When the Sc–Bi pair (neutral atoms, isolated) (lowest-energy electronic state found) is calculated with scalar-relativistic r2SCAN, the energy of the next electron configuration found above the lowest at 2 Å separation is 0.34 eV, the energy of the next electron configuration found above the lowest at 2.2 Å separation is 0.62 eV and the energy of the next electron configuration found above the lowest at 2.4 Å separation is 0.46 eV.
We ran rev-vdW-DF2 on a layer of adsorbed CN on silicon-terminated Mo₅Si₃ (110) (slab cell with a surface area of 1.01 nm²) (remark: the surface itself rearranges; at best metastable in rev-vdW-DF2; lies above a mixture of thinner and denser layers in rev-vdW-DF2) and found that its Φ(θ = 11.9 nm⁻²) is 8.37 eV and its q_Bader per adsorbate (average, 11.9 nm⁻²) is -0.93 e.
We ran LAK on r2SCAN geometries on an In atom (bonded to 6 O; 2.60 Å from the defect) at interstitial H (charge -1; as a hydroxyl; nearest metals In at 2.6 Å, In at 2.6 Å, Zn at 2.7 Å, In at 2.7 Å and Zn at 2.7 Å) in amorphous In-Zn mixed oxide with a molar In-to-Zn ratio of 1:1 (remark: such values missed their lab check, which had only other elements; a learned potential made the glass; the structure isn't a minimum in HSE06; it may ionize in a larger cell; metals trap two of the electrons, and in HSE06 such forms are almost never as stable as charge +1; includes a lasting rearrangement of the glass) and found that its indium-115 quadrupolar coupling C_Q is 104 MHz.
When the gas-phase reaction LaCp2(hmds) → LaCp2 + hmds (hmds: bis(trimethylsilyl)amido) is calculated with a collision-limit estimate on ωB97M-V//PBE0-D3(BJ) (remark: not checked against measurements), the log10(k∞,max/s⁻¹) at 200 °C is -32.2, the log10(k∞,max/s⁻¹) at 300 °C is -22.8 and the log10(k∞,max/s⁻¹) at 400 °C is -16.3.